{"compound": "Cr₃TiV₂O₁₂", "space_group": "Cm", "method": "r2SCAN+U", "max. atomic moment [Bohr magnetons]": 2.19, "magnetization [T]": 0.52, "min(E_non-FM) − E_FM [meV per magnetic atom]": 4}
{"compound": "Hf₂CrFeGe₂", "space_group": "P2₁/m", "method": "r²SCAN", "max. atomic moment [Bohr magnetons]": 2.75, "magnetization [T]": 0.00, "magnitude of the spin polarization at the Fermi level [%]": 0.0, "min(E_non-FM) − E_FM [meV per magnetic atom]": -118}